Simulation summary

Calculations on an iron-on-indium substitution (site 2 of 2) in Y9In3N2 in P-3m1, No. 164 (1 out of 6) with DFT (PBEsol) yield a substitutional energy of 2.80 eV.
Calculations on a (0001) slab of CrPt3 in P63/mmc, No. 194 (11.2 Å thick film) with r2SCAN+rVV10 yield a surface formation energy of 2.13 J m-2.
Calculations on RhAl3 in P63/mmc with PET-MAD-S 1.6 (machine-learned potential) (remark: without LO-TO splitting) yield an ω_max(Γ) of 383 cm^-1.
Calculations on neutral platinum on the tin site in Ta6PtSn in Pm-3, No. 200 (periodic cell with 32 atoms) with LAK yield a density of states within about 0.4 eV of the Fermi energy of 0.870 states/eV per atom.
With DFT (r2SCAN), we obtain for an arsenic-on-iron substitution in cubic perovskite BaFeO3 (1 out of 7) (remark: doubtful: the result may have an error that comes from the set-up or the analysis) a maximum local spin moment of 3.439 μ_B.
Calculations on a neutral aluminum vacancy (site 2 of 10) in AgAl5 in P3m1, No. 156 (in the aluminum-rich limit, using a cell of 48 atoms) with MACE-MPA-0 (machine-learned potential) yield a defect formation energy of 0.47 eV.
Calculations on a (100) slab of Pb4SnSe5 in C2/m, No. 12 (6.2 Å thick film) with DFT (PBEsol) yield a surface formation energy of 0.50 J m-2.
Calculations on a neutral niobium vacancy in NbNiSi in Imma, No. 74 (36-atom supercell, referenced to the pure elements) with hybrid DFT (HSE06) (remark: doubtful: it includes the strain energy of another functional's geometry) yield a defect formation energy of 3.20 eV.
With DFT (r2SCAN), we obtain for Zr3PtPd2Al3 in P31m, No. 157 a density of states within about 0.4 eV of the Fermi energy of 0.638 states/eV per atom.
Calculations on HfRhPtIn in I-4m2, No. 119 with MACE-MPA-0 (machine-learned potential) yield a single-crystal elastic constant C44 of 80.40 GPa, a ν_H of 0.360, a polycrystalline P-wave velocity of 4.190 km s⁻¹, a v_t (polycrystal) of 1.958 km s⁻¹ and a Debye temperature from elastic constants of 253.6 K.
Calculations on neutral vanadium on the niobium site (site 2 of 2) in VNbO4 in Cm, No. 8 (periodic cell with 36 atoms) with DFT (PBEsol) yield a density of states within about 0.4 eV of the Fermi energy of 0.359 states/eV per atom, a spin polarization ratio near the Fermi energy of 77.27 %, a total spin magnetic moment of the cell of 11.92 μ_B and a maximum local spin moment of 1.341 μ_B.
With hybrid DFT (HSE06), we obtain for YBi2Cu3O6 in C2/m, No. 12 a V/N of 16.5 A^3/atom.
With PET-MAD-S 1.6 (machine-learned potential), we obtain for Zr3HfTi2Pd6 in Cmmm, No. 65 a maximum zone-centre vibrational frequency of the computational cell of 228.5 cm^-1 and a formation energy referenced to the P4/mmm phases of ZrTiPd2 and ZrHfPd2 of 5.853 meV/atom.
Calculations on the (010) surface of CdHg4SSe4 in Imm2 (8.6 Å film) with DFT (r2SCAN) yield an electron affinity of 4.70 eV.
With DFT (PBEsol), we obtain for MgCdPt3Si in R3m, No. 160 (remark: doubtful: the average over energy may be far from the value at the Fermi level itself, and can even change the other way) a density of states within about 0.4 eV of the Fermi energy of 0.262 states/eV per atom.
Calculations on a (100) slab of UFe2CSi in Cmcm, No. 63 (7.3 Å thick film) with DFT (LDA) yield a calculated E_g of 0.00 eV.
With DFT (PBEsol), we obtain for a neutral Ti-on-In antisite in Ti4ZnInN2 in P-6m2 (32-atom cell, from the pure elements) a defect formation energy of 0.76 eV.
Calculations on Fe2NiGa in F-43m with DFT (PBEsol) yield a bulk modulus B_0 of 200 GPa.
With DFT (PBEsol), we obtain for the (100) surface of BaS3 in Aea2 (13.7 Å film) an ionization energy of 4.32 eV.
Calculations on a strontium-on-lanthanum substitution in monoclinic LaTaO4 (1 out of 4) with r2SCAN+rVV10 yield a substitutional energy of 4.19 eV.
Calculations on a tin-on-vanadium substitution in D022 VPt3 (1 out of 9) with SevenNet-l3i5 (machine-learned potential) yield a substitutional energy of 0.44 eV.
With DFT (r2SCAN), we obtain for neutral manganese on the zinc site in ZnMnSiO5 in P-1, No. 2 (periodic cell with 32 atoms) (remark: not the ground state) a total spin magnetic moment of the cell of 17 μ_B and a maximum local spin moment of 4.171 μ_B.
Calculations on a (10-10) thin film of Ta2Nb (thickness ≈ 12 Å, indexed as {211} in the underlying cubic cell, Cr substituted for the outermost Ta) with DFT (r2SCAN) yield a density of states within about 0.2 eV of the Fermi energy of 1.073 states/eV per atom, a spin polarization ratio near the Fermi energy of 19.73 % and a maximum local spin moment of 3.393 μ_B.
Calculations on PdAl3 in Pnma, No. 62 with PET-OMAD-S (machine-learned potential) yield a formation energy of -0.48 eV/atom.